r²SCAN gives Mg4AuSn2 in #65 a width of hyperbolic range of 0.00 eV and a mean interband ε2 from 800 to 2500 nm of 50.
r²SCAN gives Gd3Ni5Al19 in #63 a nearest neighbours (Ni–Al) of 2.35 Å, a nearest neighbours (Al–Al) of 2.59 Å and a nearest neighbours (Gd–Al) of 3.05 Å.
r²SCAN predicts that YSbO3 in #160 has a volume of 17.7 Å³/atom.
r²SCAN gives ordered TaGa1.5Al0.5 in #12 a reflectance (450 nm) of 53 %, a reflectance (550 nm) of 54 %, a reflectance (633 nm) of 54 % and a reflectance (650 nm) of 54 %.
r²SCAN gives ordered ZrNi2Ga0.5Al0.5 in #164 an elastic constant (C11) of 266 GPa, an elastic constant (C12) of 124 GPa, an elastic constant (C13) of 109 GPa, an elastic constant (C33) of 250 GPa, an elastic constant (C44) of 59.9 GPa and an elastic constant (C14) of 4.4 GPa.
r²SCAN gives AgTiS2 in #166 a mean interband ε2 from 800 to 2500 nm of 7.7.
r²SCAN predicts that MgAu2 in #63 has a mean interband ε2 from 800 to 2500 nm of 39.
r²SCAN predicts that La6MgRu2 in C2/m has an elastic constant (C44) of 20.3 GPa, an elastic constant (C55) of 19.9 GPa, an elastic constant (C66) of 24.1 GPa, an elastic constant (C15) of 5.3 GPa, an elastic constant (C25) of -4.4 GPa and an elastic constant (C35) of -1.3 GPa.